{"formula": "CrO₆S", "sg": "#99", "xc": "PET-OMAD-S (machine-learned potential)", "lowest ω_opt(Γ) (< 0 if imaginary) [cm-1]": -245.2}
{"formula": "NaBiO2", "sg": "C2/m", "xc": "PBE", "lowest ω_opt(Γ) (< 0 if imaginary) [cm-1]": -58.07}